When the reaction OH* + APTES → C9H22NO3Si* + H2O (APTES = (3-aminopropyl)triethoxysilane) on amorphous SiO2 with 4.1 OH per nm² (1.45 nm² cell) is calculated with r²SCAN+rVV10 (remark: one patch of a glass that a learned potential made; the slab has a lower form), the d_TS(H–O) of the bond formed in the reaction is 1.20 Å, the d_TS(Si–N) of the bond formed in the reaction is 1.80 Å, the N–H separation at the saddle point for the bond that breaks is 1.30 Å, the Si–O separation at the saddle point for the bond that breaks is 2.06 Å and the lower bound on the imaginary frequency along the reaction coordinate at the transition state is 1038 cm⁻¹.

When O-substituted wurtzite GaN (anion-site fraction 6.25%) with compensating cation vacancies (cation-site fraction 2.08%) (Ga47N45O3 cell at its equilibrium lattice parameters) is calculated with DFT-PBEsol (remark: not checked against measurements), the static dielectric constant perpendicular to c at fixed strain is 9.91 and the ε_33^S (static) is 11.17.

When the reaction Mg(C5H5)2(g) → MgC5H5* + C5H5* (dissociative adsorption; MgC5H5 goes to the Ga atom and C5H5 to the As atom) at two top atoms that surface each other across a trough (bare Ga and bare As) on adsorbate-free GaAs(110) (1.35 nm² surface cell) is calculated with RPBE//r²SCAN+rVV10 (remark: not checked against measurements), the adsorption energy before reaction (negative if bound) is 0.43 eV and the ΔE_rxn from the separated reactants to the product is 1.99 eV.

When the reaction O-H* + HfCpCl3 → O-Hf(C5H5)Cl2* + HCl (HfCpCl3 = trichloro(cyclopentadienyl)hafnium) on TiN(111) with a full monolayer of O at the next-layer N lattice sites and 1/3 ML H bonded to O (0.93 nm² supercell) is calculated with r²SCAN+rVV10 (remark: not checked against measurements; other bonds change too), the reaction energy to the adsorbed products, relative to the separated reactants is -1.18 eV, the ΔE_r for non-interacting reactants going to non-interacting products is -0.79 eV and the byproduct desorption energy, E_des is 0.39 eV.

When the removal of one surface atom as AlF3(g) on fluorine-exchanged hydroxylated α-Al2O3(0001) (15.3 bridging OH nm⁻², 15.3 nm⁻² of them replaced by F) (1.37 nm² surface cell) is calculated with rev-vdW-DF2//r²SCAN+rVV10 (remark: not checked against measurements; an upper bound), the energy required for removal at the least strongly held site found, any ligands being taken from the surface is 3.89 eV.

We ran PBEsol on rescaled r²SCAN geometries on a free-standing 0.49 nm thick (100) film of PtAl [P213] (4 atomic layers, both faces Al/Pt-terminated and cut 0.92 Å above the next Al/Pt layer, 300 K, current along the less conductive in-plane <100> axis) (remark: not checked against measurements) and found that its conductance per unit width in the ballistic limit is 4.11 G₀/nm, its ballistic conductance per unit area is 0.654 ×10¹⁵ S/m², its bulk-normalized ballistic conductance per area is 3.13 and its fraction of bulk conductivity at the same constant scattering time is 3.97.

When an inhibitor layer of octylphosphonic acid (bound by OctPO3H2 → PC8H18O3* + ½ H2) on clean Cu(111) (1.48 nm² supercell) is calculated with rev-vdW-DF2//r²SCAN+rVV10 (remark: r2SCAN+rVV10 missed its lab check on layers' densities and losses), the saturation density of molecules, until sites are exhausted or further molecules bind over 1.4 eV more weakly than the first is 5.4 molecules per nm².

When a carbon–nitrogen defect pair (C_Si–N_Si) in diamond cubic silicon [Fd-3m] (charge 0, spin 1/2, about C3v symmetry, nucleus: Si with 4 Si at 2.35 to 2.40 Å, 3.74 Å from the atom with the most spin, mean of 6 alike) is calculated with PBEsol on HSE06 geometries (remark: sensitive to the k-mesh; the isotropic part lacks core polarization), the ²⁹Si isotropic hyperfine coupling constant is -4.37 MHz and the ²⁹Si dipolar hyperfine coupling T (A∥ = a_iso + 2T) is -1.29 MHz.